Simulation summary

BaCuFeF7 (space group No. 9), 300 K
functional: r2SCAN+U
lattice thermal conductivity (kL): 1.4 W/(m·K)
isotopically pure κph: 1.4 W/(m·K)
κph with boundary scattering for 100 nm grains: 1.2 W/(m·K)
phonon thermal diffusivity: 0.51 mm²/s
constant-volume volumetric heat capacity ρc_v: 2.71 MJ/(m³ K)
heat-capacity-weighted anharmonic phonon linewidth as a percentage of frequency: 5.4

MgFeCrO4 (space group P4122), at 300 K
functional: r2SCAN+U
lattice thermal conductivity (kL): 34 W/(m·K)
isotopically pure κph: 34 W/(m·K)
κph with boundary scattering for 100 nm grains: 14 W/(m·K)
phonon thermal diffusivity: 12 mm²/s
constant-volume volumetric heat capacity ρc_v: 2.93 MJ/(m³ K)
heat-capacity-weighted anharmonic phonon linewidth as a percentage of frequency: 0.55

C40 MoSi2, 300 K
functional: DFT-r2SCAN
lattice thermal conductivity (kL): 19 W/(m·K)
isotopically pure κph: 21 W/(m·K)
κph with boundary scattering for 100 nm grains: 12 W/(m·K)
phonon thermal diffusivity: 7.3 mm²/s
constant-volume volumetric heat capacity ρc_v: 2.63 MJ/(m³ K)
heat-capacity-weighted anharmonic phonon linewidth as a percentage of frequency: 0.44
experimental value: MoSi2 (tetragonal, I4/mmm): thermal conductivity = 58.8 W/(m K)

Rb2CdCl2F2 (space group No. 139), 300 K
functional: r2SCAN+rVV10
κL along a: 2.3 W/(m·K)
κL along b: 2.3 W/(m·K)
c-axis phonon thermal conductivity kph: 1.5 W/(m·K)

BaGa4O7 (space group No. 31), 300 K
functional: DFT-r2SCAN
lattice thermal conductivity (kL): 1.4 W/(m·K)
isotopically pure κph: 1.4 W/(m·K)
κph with boundary scattering for 100 nm grains: 1.3 W/(m·K)
phonon thermal diffusivity: 0.64 mm²/s
constant-volume volumetric heat capacity ρc_v: 2.20 MJ/(m³ K)
heat-capacity-weighted anharmonic phonon linewidth as a percentage of frequency: 3.0

monoclinic MnV2O6, 600 K
functional: r2SCAN+U
κL along a: 2.1 W/(m·K)
κL along b: 3.8 W/(m·K)
c-axis phonon thermal conductivity kph: 2.0 W/(m·K)

Ca2TiSn2O8 (space group No. 12), 300 K
functional: DFT-r2SCAN
κL along a: 5.7 W/(m·K)
κL along b: 8.6 W/(m·K)
c-axis phonon thermal conductivity kph: 7.4 W/(m·K)

Mg3B7O13F (space group R3c), at 300 K
functional: DFT-r2SCAN
lattice thermal conductivity (kL): 15 W/(m·K)
isotopically pure κph: 15 W/(m·K)
κph with boundary scattering for 100 nm grains: 7.8 W/(m·K)
phonon thermal diffusivity: 6.4 mm²/s
constant-volume volumetric heat capacity ρc_v: 2.40 MJ/(m³ K)
heat-capacity-weighted anharmonic phonon linewidth as a percentage of frequency: 0.74